1. a-InGaZnO4 at a low density of 4.75 g/cm³, In atom (bonded to 4 O at 1.98 to 2.12 Å), pristine, quenched model 4: HSE06 on r2SCAN geometries (remark: such values missed their lab check, which had only other elements; a learned potential made the glass) ¹¹⁵In quadrupole coupling C_Q (eQV_zz/h) -347 MHz